DFT-r2SCAN run on B20 CoSi(001) / 7 atomic planes of Ti-terminated rock-salt TiN(111) / B20 CoSi(001) junction, stack listed bottom to top, 5:12:5 surface unit cells, maximum strain 2.4%, twist between close-packed rows of successive crystals 7° then 7° (remark: an idealized interface) finished: areal net Bader charge density of the lower CoSi slab = -6.5 e/nm², net Bader charge per unit area of the TiN = 12.9 e/nm², Bader-partitioned net charge per unit area of the upper CoSi = -6.5 e/nm²
r²SCAN+rVV10 run on B20 CoSi(001) / one sheet of graphene / B20 CoSi(001) junction, bottom to top, 4:15:4 surface-cell match, max strain 1.5%, close-packed rows of each layer rotated 7° then 7° from the layer below, zigzag rows for the sheet (remark: an idealized interface; a lower structure may exist) finished: areal net Bader charge density of the lower CoSi slab = 0.1 e/nm², net Bader charge per area of the graphene = -0.2 e/nm², Bader-partitioned net charge per unit area of the upper CoSi = 0.1 e/nm²